Co$_{2}$Al$_{5}$ [P6$_{3}$/mmc, No. 194], Rh incorporated on the Co sublattice (6-fold site), 1 in every 8 substituted / PBEsol (remark: doubtful: the average over energy may be far from the value at the Fermi level itself, and can even change the other way) / density of states within about 0.4 eV of the Fermi energy: 0.272 states/eV per atom
Zr2ZnN [P63/mmc], neutral Zn vacancy, 32-atom cell / r2SCAN+SOC / density of states within about 0.4 eV of the Fermi energy: 0.503 states/eV per atom